Relaxed structures from a DFT study of a free-standing (100) film of 6 cation layers cut from antipolar orthorhombic (Pbca) HfO2; indexed on a 10.0 × 5.2 × 5.0 Å cell, at +1.5% biaxial strain, bare

They can include metastable forms, forms that only their symmetry keeps from distorting, and reference structures, such as a clean host or a free molecule. Many lattices were held, and may come from another functional. Learned potentials proposed many of the starting structures, and made any amorphous part.

A film (12 Hf and 24 O atoms), relaxed in r2SCAN+rVV10:
36
Lattice="5.1172 0 0 0 5.2936 0 0 0 29.2" pbc="T T F"
O 0.403 0.446 7.025
O 2.961 3.095 7.023
Hf 1.733 1.802 7.855
Hf 4.291 4.447 7.857
O 2.808 0.272 8.649
O 0.248 2.915 8.652
O 2.465 2.497 9.756
O 5.021 5.139 9.759
Hf 3.517 0.985 10.58
Hf 0.958 3.629 10.582
O 5.001 2.135 11.428
O 2.439 4.788 11.424
O 2.664 1.827 12.404
O 0.108 4.468 12.408
Hf 1.601 0.329 13.259
Hf 4.159 2.972 13.263
O 0.109 1.475 14.123
O 2.67 4.127 14.118
O 2.453 1.174 15.077
O 5.009 3.815 15.082
Hf 0.96 2.32 15.941
Hf 3.519 4.969 15.937
O 5.014 0.822 16.796
O 2.453 3.473 16.793
O 2.676 0.513 17.772
O 0.121 3.154 17.776
Hf 4.161 1.664 18.62
Hf 1.602 4.313 18.618
O 0.095 0.152 19.444
O 2.656 2.803 19.441
O 2.311 5.026 20.549
O 4.868 2.375 20.551
Hf 0.826 0.845 21.345
Hf 3.385 3.493 21.343
O 2.155 2.201 22.175
O 4.715 4.846 22.177
